Within PBEsol on HSE06 geometries, the Zn–Ti complex (ZnAl–TiAl) in wurtzite aluminum nitride (charge -1, spin 1/2, about Cs symmetry, nucleus: Al with 4 N at 1.87 to 1.91 Å, 3.19 Å from the atom with the most spin, mean of 2 alike) is found to have a ²⁷Al quadrupolar coupling constant of -2.70 MHz and a Voronoi spin population of the atom of 0.011 electrons. Within HSE06 hybrid DFT, the Si–N complex (SiAl–NO) in α-aluminum oxide [R-3c] (charge +1, spin 1/2, about C1 symmetry, nucleus: Al with 5 O at 1.86 to 1.97 Å and 1 N at 1.93 Å, 1.93 Å from the atom with the most spin) is found to have a ²⁷Al quadrupolar coupling constant of -3.01 MHz, an electric field gradient asymmetry parameter of 0.65, a Voronoi spin population of the atom of 0.001 electrons, a s-orbital spin population in the atom's PAW sphere of -0.002 electrons, a l = 1 component of the spin population in the atom's PAW sphere of -0.003 electrons and a d-orbital spin population in the atom's PAW sphere of 0.001 electrons.